Calculated properties

* Au(111) on NaTaO3(001) (orthorhombic perovskite structure): r²SCAN+rVV10 separation between the metal and substrate slabs 2.32 Å
* Os(0001)/C(0001) (graphite structure) interface: r²SCAN+rVV10 separation between the metal and substrate slabs 3.70 Å
* Pt(001)/PbO(001) (litharge type) interface: r²SCAN+rVV10 separation between the metal and substrate slabs 2.15 Å
* Re(0001)/BaWO₄(001) (scheelite type) interface: r²SCAN+rVV10 separation between the metal and substrate slabs 1.81 Å
* W(110)/WO₃(001) (monoclinic tungsten trioxide type) interface: r²SCAN+rVV10 separation between the metal and substrate slabs 1.04 Å
* Fe(110)/N-terminated Ta₂N(112̄1) (ε-Fe2N type) interface: r²SCAN+rVV10 separation between the metal and substrate slabs 1.34 Å
* Re(0001) on Y2SiO5(−111) (X2 oxyorthosilicate structure): r²SCAN+rVV10 separation between the metal and substrate slabs 2.26 Å
* Cd(0001)/AlN(101̄0) (wurtzite type) interface: r²SCAN+rVV10 separation between the metal and substrate slabs 2.51 Å
* TiAl(101)/ScPO₄(100) (zircon type) interface: r²SCAN+rVV10 separation between the metal and substrate slabs 1.84 Å
* CuAu(101)/In₂O₃(0001) (corundum structure) interface: r²SCAN+rVV10 separation between the metal and substrate slabs 2.06 Å
* Cu₃Au(111)/Si₃N₄(101̄0) (β-silicon nitride structure) interface: r²SCAN+rVV10 separation between the metal and substrate slabs 1.95 Å
* Rh(001)/LaAlO₃(101̄0) (rhombohedral perovskite type) interface: r²SCAN+rVV10 separation between the metal and substrate slabs 1.51 Å
* Cu(111)/YOF(0001) (rhombohedral oxyfluoride type) interface: r²SCAN+rVV10 separation between the metal and substrate slabs 2.43 Å
* Ta(110)/ThO₂(111) (fluorite type) interface: r²SCAN+rVV10 separation between the metal and substrate slabs 1.81 Å
* W(110)/RuO₂(110) (rutile type) interface: r²SCAN+rVV10 separation between the metal and substrate slabs 1.25 Å
* Rh(111)/TaSi₂(0001) (C40 type) interface: r²SCAN+rVV10 separation between the metal and substrate slabs 1.98 Å
* Zn(0001)/Si₃N₄(101̄0) (α-silicon nitride structure) interface: r²SCAN+rVV10 separation between the metal and substrate slabs 1.88 Å
* Cu(111)/SrHfO₃(001) (orthorhombic perovskite type) interface: r²SCAN+rVV10 separation between the metal and substrate slabs 1.90 Å
* Ag(111)/LaAlO₃(112̄0) (rhombohedral perovskite type) interface: r²SCAN+rVV10 separation between the metal and substrate slabs 2.24 Å
* K(110)/HfO₂(210) (polar orthorhombic hafnia structure) interface: r²SCAN+rVV10 separation between the metal and substrate slabs 1.65 Å
* Ni(001)/C(111) (diamond structure) interface: r²SCAN+rVV10 separation between the metal and substrate slabs 1.77 Å
* RuAl(110)/Zr-terminated SrZrO₃(101) (orthorhombic perovskite type) interface: r²SCAN+rVV10 separation between the metal and substrate slabs 2.20 Å
* Pd(001)/BaWO₄(001) (scheelite type) interface: r²SCAN+rVV10 separation between the metal and substrate slabs 2.11 Å
* Cu₃Au(111)/Li₂CO₃(001) (zabuyelite type) interface: r²SCAN+rVV10 separation between the metal and substrate slabs 2.55 Å